Computed values

formula & space group & theory & formation energy [eV/atom] \\
\hline
SnHf$_2$ & I4/mcm & LDA & -0.33 \\
Hg$_2$Mg$_4$Te$_3$S$_3$ & P1 & PET-OMAD-S+D3(BJ) (machine-learned potential) & -0.75 \\